DFT results

orthorhombic Co3Fe3BaK (Amm2) / DFT-r2SCAN / volume 23.2 Å³ per atom
hexagonal VLu2Si3 (P63/mmc) / DFT-r2SCAN / largest atomic moment 1.55 μB / magnetisation 0.22 T / size of the spin polarisation at Fermi level 1 % / lead of parallel spins over the best other order 72 meV per magnetic atom
monoclinic B2TeF6 (C2) / r2SCAN+rVV10 / net moment 0.00 μB per atom
orthorhombic FeTiSi (Ima2), no spin / r2SCAN+rVV10 / density 5.79 g/cm³ / cohesive energy 5.49 eV/atom / states at Fermi level 0.372 per eV per atom [expt.: FeTiSi (ordered Fe2P-type superstructure, orthorhombic, Ima2): density 5.57 g/cm³ (directly measured density)]
Tl3Mg2Nb3O14 (R-3m) / DFT-HSE06 / calculated least direct gap 2.21 eV / calculated band gap with spin-orbit coupling 1.94 eV
DyOF (P4/nmm), (101) surface / DFT-r2SCAN / surface energy 0.86 J/m²
Ga2GeO5 (P-6) / DFT-r2SCAN / density 4.58 g/cm³ / energy above competing phases 67 meV/atom / cohesive energy 4.89 eV/atom [expt.: Ga2GeO5 (Pnnm): density 4.98 g/cm³]
hexagonal Tm8Te (P-62m), face: (0 0 1) / DFT-r2SCAN / mean surface energy of the equilibrium shape 1.12 J/m² / share of the equilibrium shape on its main form of face 29 % / flatness of the equilibrium shape 1 / elongation of the equilibrium shape 1.1 / sphericity of the equilibrium shape 0.97 / share of the equilibrium shape on {0001} 3 %
orthorhombic Nb4Ta3B4C4 (Immm), (001) surface / RPBE / adsorption energy of whole H2O in RPBE -0.26 eV
monoclinic NiTe3 (P2/m), (100) surface, no spin / r2SCAN+rVV10 / work function 4.54 eV
LiSr5GdMg5O12 (P21) / DFT-r2SCAN (remark: the magnetic order is undecided) / largest atomic moment 6.87 μB / magnetisation 0.26 T / lead of parallel spins over the best other order 0.0 meV per magnetic atom
monoclinic Mg2CuLiNa2Te4 (C2/m) / r2SCAN+rVV10 / density 4.22 g/cm³ / energy above competing phases 4 meV/atom / cohesive energy 3.11 eV/atom
cubic Ti4NiS8 (F-43m) / DFT-r2SCAN / bulk modulus 81 GPa
hexagonal ZrI2 (P63/mmc) / rev-vdW-DF2 / density 6.27 g/cm³
orthorhombic Na2GeO3 (Cmc21) / DFT-r2SCAN / calculated band gap 3.75 eV
tetragonal CuTa8Se2 (P-4m2) / DFT-r2SCAN / net moment 0.00 μB per atom
rhombohedral ZrGeSi2Te6 (R3) / r2SCAN+D4 / energy of formation -0.38 eV per atom
hexagonal W3TeS5 (P-62m), start: r²SCAN / G₀W₀@r2SCAN / least direct gap by G0W0 from r2SCAN 1.23 eV / excess of the least direct gap over the band gap by G0W0 from r2SCAN 0.00 eV
tetragonal Al8Mg8LaSr2CsN16 (I4/m) / DFT-r2SCAN / calculated band gap 2.21 eV
Sc3Ni8Pt (R3m) / DFT-r2SCAN / volume 13.0 Å³ per atom
monoclinic CuK4Cl5 (C2/m) / DFT-r2SCAN / density 2.14 g/cm³ / cohesive energy 3.25 eV/atom
orthorhombic Cr7Mg5O16 (C2221) / DFT-r2SCAN / density 4.26 g/cm³ / cohesive energy 5.44 eV/atom
monoclinic Pd5B2 (C2/c), (100) surface / DFT-r2SCAN / surface energy 1.58 J/m²
tetragonal ordered MgTe0.5Se0.5 (I-42d) / DFT-HSE06 / calculated least direct gap 3.27 eV
rhombohedral Y2Te2Se (R-3m) / QSGW / least direct gap by QSGW 2.28 eV
tetragonal WSi2 (I4/mmm), dilute limit of As doping / DFT-r2SCAN / heat of solution of As 0.84 eV / heat of solution of As at saturation 0.96 eV / change of volume by one atom of As 2.9 Å³ / excess of the heat at saturation over that from the element 0.11 eV
tetragonal TaZn2K3Te6 (I4/mcm) / DFT-HSE06 / calculated band gap 1.47 eV
rhombohedral Ba12SrO20 (R-3) / DFT-r2SCAN / density 5.57 g/cm³ / energy above competing phases 58 meV/atom / cohesive energy 4.80 eV/atom
monoclinic Al2Cd3Si3P8 (Pc), (120) surface / r2SCAN+rVV10 (remark: may be polar) / surface energy 0.90 J/m²
orthorhombic Ga18La12Cs5Ge10 (Pmm2) / r2SCAN+rVV10 (remark: the magnetic order is undecided) / largest atomic moment 0.05 μB / magnetisation 0.01 T / size of the spin polarisation at Fermi level 10 %
trigonal YGe15Si2 (P-3m1) / DFT-PBEsol / density 5.11 g/cm³ / energy above competing phases 51 meV/atom / states at Fermi level 0.12 per eV per atom
rhombohedral Nb3Ti13As12 (R3) / DFT-r2SCAN / energy of formation -0.92 eV per atom